Simulation summary

the Bethe-Salpeter equation for an X-ray absorption spectrum (on r2SCAN's bands) gives CaZn(CO3)2 (R-3, #148) a C K-edge XANES first-peak cross section (BSE) of 8.80 Mb. the Bethe-Salpeter equation for an X-ray absorption spectrum (on r2SCAN's bands) predicts that ordered Al2CSe0.5S0.5 (P3m1, #156) has a C K-edge XANES first-peak cross section (BSE) of 2.50 Mb.